Computed values

Zr5Ga2Sb [Fmmm], neutral Zr-on-Ga antisite, 32-atom cell, from the pure elements by r2SCAN+SOC (remark: doubtful: it includes the strain energy of another functional's geometry) -> formation energy E_f 2.1 eV
Au3Ag12In [P4/mmm], neutral Au vacancy (site 1 of 2), 32-atom cell, from the pure elements by GGA-PBEsol -> formation energy E_f 1.2 eV
Ba3SiO [Imma], neutral Ba vacancy (site 1 of 2), 30-atom cell, from the pure elements by GGA-PBEsol -> formation energy E_f 1.9 eV
In5Ga2AlN8 [P3m1], neutral Ga vacancy (site 2 of 2), 48-atom cell, from the pure elements by HSE (remark: doubtful: it includes the strain energy of another functional's geometry) -> formation energy E_f 7.0 eV
La-Rh-Ag-In compound La3RhAg2In3 [P31m], neutral indium-on-silver antisite, 27-atom supercell, referenced to the pure elements by GGA-PBEsol -> formation energy E_f -0.3 eV
Al3 As1 Sb2 [P6_3mc], neutral aluminum vacancy (next to 3 As and 1 Sb), 48-atom supercell, referenced to the pure elements by r2SCAN+D4 (remark: doubtful: it includes the strain energy of another functional's geometry) -> formation energy E_f 3.5 eV
sodium hexafluorostannate [P-31m], neutral tin-on-sodium antisite, 27-atom supercell, referenced to the pure elements by r2SCAN+D3(BJ) -> formation energy E_f 5.4 eV
InGa2Al5N8 (indium gallium aluminum nitride) [C222], neutral hydrogen interstitial, 32-atom supercell, referenced to the pure elements by WC (remark: doubtful: it includes the strain energy of another functional's geometry) -> formation energy E_f 2.4 eV
B2 Ba2 Cl1 O6 Y1 [P2_1/m], neutral oxygen vacancy (site 2 of 4), 48-atom supercell, referenced to the pure elements by HSE (remark: doubtful: it includes the strain energy of another functional's geometry) -> formation energy E_f 6.5 eV
InAlS3 (indium aluminum sulfide) [C2/m], neutral aluminum self-interstitial, 30-atom supercell, referenced to the pure elements by r2SCAN+D3(BJ) -> formation energy E_f -1.2 eV
Ti4Rh3 [R-3], neutral Ti-on-Rh antisite, 28-atom cell, Rh-rich by optB88-vdW (remark: doubtful: it includes the strain energy of another functional's geometry) -> formation energy E_f 2.3 eV
Ti4Zr2C5 (titanium zirconium carbide) [R-3m], neutral titanium vacancy (site 1 of 2), 33-atom supercell, referenced to the pure elements by r2SCAN+SOC (remark: doubtful: it includes the strain energy of another functional's geometry) -> formation energy E_f 4.0 eV
Pt-Pd-In compound PtPdIn [C2/m], neutral platinum-on-palladium antisite, 36-atom supercell, referenced to the pure elements by PET-OMAD-S (machine-learned potential) -> formation energy E_f 0.2 eV
Cs-Na-Bi compound CsNa2Bi [Pmmn], neutral bismuth vacancy, 32-atom supercell, referenced to the pure elements by optB88-vdW (remark: doubtful: it includes the strain energy of another functional's geometry) -> formation energy E_f 2.7 eV
Y-Ta-Al compound YTaAl [P4/nmm], neutral yttrium vacancy, 24-atom supercell, referenced to the pure elements by r²SCAN -> formation energy E_f 3.6 eV
Bi2 Ge2 Mn1 Pt7 [I4/mmm], neutral manganese-on-germanium antisite, 24-atom supercell, referenced to the pure elements by WC (remark: doubtful: it includes the strain energy of another functional's geometry) -> formation energy E_f 2.1 eV
Y-Rh-Au compound YRhAu2 [I-4m2], neutral xenon interstitial, 32-atom supercell, referenced to the pure elements by SevenNet-0 (machine-learned potential) (remark: doubtful: a label or description may not fit the structure that was computed) -> formation energy E_f 7.9 eV
Fe-Co-Ni compound FeCoNi2 [P4/mmm], neutral iron-on-nickel antisite, 32-atom supercell, referenced to the pure elements by GGA-PBEsol -> formation energy E_f 0.3 eV
In3Ga2Al3As8 (indium gallium aluminum arsenide) [P222], neutral indium vacancy (site 2 of 3), 32-atom supercell, referenced to the pure elements by r2SCAN+D3(BJ)-ATM -> formation energy E_f 4.0 eV
Ca2PtPd3Al4 [P-4m2], neutral Pd-on-Pt antisite, 40-atom cell, from the pure elements by PET-MAD-S 1.6 (machine-learned potential) -> formation energy E_f 0.7 eV
Co-Cu-Al compound CoCuAl3 [R3m], neutral cobalt vacancy, 35-atom supercell, referenced to the pure elements by r²SCAN (remark: doubtful) -> formation energy E_f 1.1 eV
Mg2VIn3S8 [R-3m], neutral Mg-on-In antisite, 28-atom cell, from the pure elements by GGA-PBEsol -> formation energy E_f -1.2 eV
Au4 Bi1 In2 Sb1 [I4/mmm], neutral indium vacancy, 32-atom supercell, referenced to the pure elements by optB88-vdW (remark: doubtful: it includes the strain energy of another functional's geometry) -> formation energy E_f 0.2 eV
Ti5VC3 (titanium vanadium carbide) [Cmmm], neutral titanium vacancy (site 3 of 4), 36-atom supercell, referenced to the pure elements by PET-OMat-S (machine-learned potential) -> formation energy E_f 4.6 eV